Calculated properties

r2SCAN+U gives FeAl₂TeO₈ [Cmmm] (temperature: 600 K) a lattice contribution to the thermal conductivity parallel to a of 17 W/m-K, a lattice thermal conductivity along [010] of 10 W/m-K and a κph ∥ c of 22 W/m-K.
r2SCAN+rVV10 predicts that AgInSnTe₄ [I-4] has an Ag c-axis RMS displacement at 298 K of 0.162 angstrom, a √⟨u_⊥c²⟩ of Ag at 298 K of 0.163 angstrom, an In c-axis RMS displacement at 298 K of 0.130 angstrom, a √⟨u_⊥c²⟩ of In at 298 K of 0.139 angstrom, a Sn c-axis RMS displacement at 298 K of 0.120 angstrom and a √⟨u_⊥c²⟩ of Sn at 298 K of 0.125 angstrom.
r2SCAN+U and HSE06 predicts that RbV₅S₈ [Cm] (remark: signs depend on the cell's orientation) has an e21 of -0.07 C m⁻², an e22 of -0.07 C m⁻², an e23 of 0.01 C m⁻², an e24 of -0.06 C m⁻², an e25 of 0.03 C m⁻² and an e26 of 0.10 C m⁻².
r2SCAN+SOC predicts that holes in ZnRe2O8 [P-3m1] has a Seebeck coefficient α for a doping density of 1e+18/cm³ at 600 K of 833 μV/K, a Seebeck coefficient α for a doping density of 1e+19/cm³ at 600 K of 634 μV/K, a Seebeck coefficient α for a doping density of 1e+20/cm³ at 600 K of 436 μV/K and a Seebeck coefficient α for a doping density of 1e+21/cm³ at 600 K of 240 μV/K.
r2SCAN meta-GGA gives Tl₂TiO₃ [Pnma] (temperature: 300 K) a 50% thermal conductivity accumulation frequency at 100 nm grain size of 44 cm⁻¹ and a 90% thermal conductivity accumulation frequency at 100 nm grain size of 470 cm⁻¹.
r2SCAN meta-GGA predicts that Zn₃Ga₂Se₆ [R3] has a mean polar LO phonon energy of 28 meV.
HSE06+SOC predicts that electron transport in ordered CaGe₀.₅Si₀.₅N₂ [I-4] has a peak thermoelectric power factor per relaxation time at 300 K for a thermopower magnitude of 100 μV/K or more of 2.4 ×10¹⁰ W/(m K² s).
r2SCAN meta-GGA gives RbBiO₂ [C2/c] a F_vib including zero-point energy at 50 K of 40 meV atom⁻¹, a F_vib including zero-point energy at 100 K of 35 meV atom⁻¹, a F_vib including zero-point energy at 200 K of 14 meV atom⁻¹, a F_vib including zero-point energy at 298 K of -16 meV atom⁻¹, a F_vib including zero-point energy at 600 K of -149 meV atom⁻¹ and a F_vib including zero-point energy at 1000 K of -384 meV atom⁻¹.